First-principles data

r²SCAN gives Ag2HgSnS3Se (#8) (uniaxial strain ∥ [010]: +2%, transverse dimensions constant) a total energy per atom referenced to zero strain of 2.292 meV/atom and a uniaxial stress (tension positive) of 1.435 GPa.
GFN1-xTB (tight binding) predicts that ordered AlP0.5As0.25Sb0.25 (#38) (biaxial ε_∥ = -1.5%, (001) plane) has a total energy per atom referenced to zero strain of 2.970 meV/atom and a half-trace of the in-plane stress tensor (compression negative) of -1.458 GPa.
r²SCAN predicts that Cu2SiS3 (#36) ((010)-plane biaxial strain: +2.25%, cell clamped out of plane) has a total energy per atom referenced to zero strain of 10.94 meV/atom and a half-trace of the in-plane stress tensor (compression negative) of 4.237 GPa.
LDA gives CdN6 (C2) (+1.2% uniaxial strain along [100]) a total energy per atom referenced to zero strain of 0.214 meV/atom and a uniaxial stress (tension positive) of 0.458 GPa.
PET-MAD-S 1.6 (machine-learned potential) gives wurtzite zinc sulfide (#186) (uniaxial strain ∥ [11-20]: +2.4%, transverse dimensions constant) a total energy per atom referenced to zero strain of 4.107 meV/atom and a uniaxial stress (tension positive) of 2.775 GPa.
PBEsol predicts that Ce2N2Se (#164) (biaxial ε_∥ = -1%, (0001) plane) has a total energy per atom referenced to zero strain of 2.961 meV/atom and a half-trace of the in-plane stress tensor (compression negative) of -2.461 GPa.
PET-OMat-S (machine-learned potential) gives ordered Ga0.2Al0.8N (#71) (uniaxially strained by +3% along [010]) a total energy per atom referenced to zero strain of 6.365 meV/atom and a uniaxial stress (tension positive) of 7.491 GPa.
PBEsol predicts that face-centered tetragonal indium (uniaxially strained by +1% along [001]) (remark: doubtful: the k-mesh, or the interpolation on it, may be too coarse) has a total energy per atom referenced to zero strain of 0.272 meV/atom and a uniaxial stress (tension positive) of 0.122 GPa.
LDA gives MgBiO3 (R-3) (+2% biaxial strain in the (10-10) plane, other dimensions held) a total energy per atom referenced to zero strain of 8.931 meV/atom and a half-trace of the in-plane stress tensor (compression negative) of 5.097 GPa.
PBEsol gives Ba2SrH3O3Br3 (R3) (+1% uniaxial strain along [11-20]) a total energy per atom referenced to zero strain of 0.228 meV/atom and a uniaxial stress (tension positive) of 0.359 GPa.
SOGGA gives indium telluride (In2Te) (#12) (biaxial ε_∥ = -4.5%, (001) plane) (remark: doubtful) a total energy per atom referenced to zero strain of 13.04 meV/atom.
r2SCAN+D3(BJ) predicts that As2SSe2 (#166) ((0001)-plane biaxial strain: +3%, cell clamped out of plane) has a total energy per atom referenced to zero strain of 18.24 meV/atom and a half-trace of the in-plane stress tensor (compression negative) of 4.139 GPa.
LDA gives GaBP2 (#160) (biaxial ε_∥ = +1%, (0001) plane) a total energy per atom referenced to zero strain of 2.322 meV/atom and a half-trace of the in-plane stress tensor (compression negative) of 2.403 GPa.
PBEsol gives beta-cristobalite silica (#122) (uniaxially strained by +2% along [110]) a total energy per atom referenced to zero strain of 0.561 meV/atom and a uniaxial stress (tension positive) of 0.936 GPa.
GFN1-xTB (tight binding) gives SnSi2Ge3 (I-4m2) (+2% uniaxial strain along [001], other dimensions held) a total energy per atom referenced to zero strain of 3.039 meV/atom and a uniaxial stress (tension positive) of 1.959 GPa.
PBEsol gives AlB3N4 (#215) (uniaxially strained by -1% along [110]) a total energy per atom referenced to zero strain of 1.366 meV/atom and a uniaxial stress (tension positive) of -6.178 GPa.
GFN1-xTB (tight binding) predicts that InN (indium nitride) (strained +3% in shear between [1-100] and [0001]) has a total energy per atom referenced to zero strain of 1.122 meV/atom and a shearing stress of 0.687 GPa.
PBEsol predicts that Ga2NAs (#156) ((11-20)-plane biaxial strain: +1.5%, cell clamped out of plane) has a total energy per atom referenced to zero strain of 5.036 meV/atom and a half-trace of the in-plane stress tensor (compression negative) of 3.276 GPa.
SOGGA gives Na2GeN2 (I4/mmm) (-0.75% biaxial strain in the (100) plane) a total energy per atom referenced to zero strain of 0.769 meV/atom and a half-trace of the in-plane stress tensor (compression negative) of -0.927 GPa.
r²SCAN predicts that Cs2SeI4 (I4/mmm) (-3% biaxial strain in the (001) plane) has a total energy per atom referenced to zero strain of 4.292 meV/atom and a half-trace of the in-plane stress tensor (compression negative) of -0.477 GPa.
optPBE-vdW predicts that gallium aluminum arsenide (GaAl2As3) (#119) (uniaxially strained by +1% along [001]) has a total energy per atom referenced to zero strain of 0.516 meV/atom and a uniaxial stress (tension positive) of 0.734 GPa.
MACE-MPA-0 (machine-learned potential) gives L1₂-ordered Pd3Ag (biaxial ε_∥ = -1.5%, (001) plane) a total energy per atom referenced to zero strain of 2.794 meV/atom and a half-trace of the in-plane stress tensor (compression negative) of -1.959 GPa.
MACE-MPA-0+D3(BJ) (machine-learned potential) gives InSbSe3 (Cmc21) (+1.5% uniaxial strain along [100]) a total energy per atom referenced to zero strain of 0.925 meV/atom and a uniaxial stress (tension positive) of 0.731 GPa.
r²SCAN gives Sr2TaNO3 (Cmcm) (-2.4% biaxial strain in the (010) plane) (remark: doubtful: two programs disagree under PBEsol) a total energy per atom referenced to zero strain of 15.16 meV/atom.